Task: estimate the DFT (LDA) result for a sheet of BiSbSeTe2 (R3m) (1 layer) (remark: doubtful).
Answer: E_vac − E_CBM 4.7 eV

Q: What does DFT-PBEsol give for monoclinic Sn5PbC2Ge4 (C2)?
A: The average distance from Sn to its 4 nearest neighbors is 2.508 Å and the average distance from Pb to its 4 nearest neighbors is 2.567 Å.

Q: What does HSE06@PBE give for the tetragonal Ga2AlSbAs2 (100) surface (I-4m2) (8.2 Å film)?
A: The calculated energy band gap is 1.4 eV.

Task: estimate the DFT (LDA) result for a neutral H interstitial in HfO2 (Pca21) (24-atom cell, Hf-rich) (remark: doubtful: it includes the strain energy of another functional's geometry).
Answer: defect formation energy 2.4 eV

Task: estimate the DFT-PBEsol result for the (110) surface of zinc-blende CdS (F-43m) (8.3 Å film).
Answer: E_vac − E_CBM 4.3 eV
When CdS (wurtzite, P63mc) is measured, the electron affinity is 4.73 eV.

Q: What does HSE06@PBE give for the (11-20) surface of CuPt-ordered InAlP2 (R3m) (8.1 Å film)?
A: The E_vac − E_CBM is 3.8 eV.

Task: estimate the DFT-PBEsol result for the I(S) defect in a sheet of indium(II) sulfide (InS) (1 in 18).
Answer: calculated largest eigenvalue gap in the neighborhood of the Fermi level 1.729 eV and calculated energy gap between occupied and unoccupied states 0.000 eV

Q: What does BLYP+U give for normal spinel dizinc stannate?
A: The calculated largest eigenvalue gap in the neighborhood of the Fermi level is 1.077 eV and the calculated energy gap between occupied and unoccupied states is 1.077 eV.